threefold-coordinated Ge with two O and one Ge neighbours and an unpaired dangling bond, near the GeO₂/Ge(001) interface (model 2), 1.1 Å into the amorphous GeO2 from interface 1, total charge 0, reaction: Ge• + H2 → Ge-H + H; HISS (remark: one path at one site in one model; not checked against measurements); initial-state energy, EIS, with the lone neutral dangling bond and H₂ in the gas phase as the energy zero: 0.11 eV; apparent activation energy relative to the separated neutral dangling bond and gas-phase H₂: 1.25 eV; reaction energy from isolated reactants to isolated products: 1.16 eV